DFT results

| Formula | Symmetry | Case | Theory | Result |
|---|---|---|---|---|
| Sr₂AlRuO₆ | #225 | at 600 kelvin | r²SCAN | phonon thermal conductivity 4.3 W m⁻¹ K⁻¹; isotopically pure lattice thermal conductivity 4.3 W m⁻¹ K⁻¹; lattice thermal conductivity including grain-boundary scattering (100 nm grains) 4.0 W m⁻¹ K⁻¹; phonon thermal diffusivity D_ph 1.3 mm²/s; heat capacity at constant volume (C_v) 3.38 MJ/(m³ K); heat-capacity-weighted phonon–phonon linewidth in per cent of frequency 4.7 |
| Sr3GaP3 | Cmce | at 300 K | r2SCAN+rVV10 | κ_L along a 2.3 W m⁻¹ K⁻¹; lattice thermal conductivity along the b axis 2.6 W m⁻¹ K⁻¹; lattice thermal conductivity along the c axis 2.8 W m⁻¹ K⁻¹ |